- PtCo7 (Fm-3m, #225), under biaxial strain of +2% in the (001) plane: DFT-r2SCAN (remark: doubtful) E(ε) − E(0) 5.226 meV per atom
- AuSrO2 (C2/m, #12), -0.5% strain applied along the [010] axis: DFT-PBEsol E(ε) − E(0) 0.225 meV per atom, σ (uniaxial, tension positive) -0.743 GPa
- Pb6SSe4Te (P3m1, #156), under biaxial strain of +2.4% in the (0001) plane: GFN1-xTB (tight binding) E(ε) − E(0) 6.840 meV per atom, average in-plane stress (tensile positive) 1.734 GPa
- TaPb2ScO6 (P4/mbm, #127), -3% [100] uniaxial strain, lateral dimensions fixed: SevenNet-0 (machine-learned potential) E(ε) − E(0) 9.971 meV per atom, σ (uniaxial, tension positive) -7.984 GPa